Computed values

- Pd₈AuSn₂(100) (space group C2/m), 13.3 Å film: r²SCAN work function Φ 4.57 eV
- La₂PdAl₂(001) (space group C2/m), 9.2 Å film: HSE06 (remark: doubtful: the cells may differ in a second way, such as a distortion that only some of them made, so their differences needn't come from the stated change) work function Φ 2.90 eV